First-principles data

rhombohedral BiCa$_{2}$HfO$_{6}$ (space group #146) / MACE-MPA-0 (machine-learned potential) / E$_{f}$: -2.76 eV/atom
cubic CoCuScSn (space group #216) / LAK / E$_{f}$: -0.11 eV/atom